First-principles data

| Compound | Symmetry | Functional | ΔE_f [eV/atom] |
|---|---|---|---|
| Rb₂KTa₂NbO₉ | P3m1, No. 156 | r²SCAN | -2.81 |
| Hf2N2Se | P63/mmc | PET-OMat-S (machine-learned potential) | -1.73 |
| RaCd₂Sb₂ | P3̄m1, No. 164 | GGA-PBEsol | -0.48 |
| ZrTiSn | P6̄2m, No. 189 | r²SCAN | -0.51 |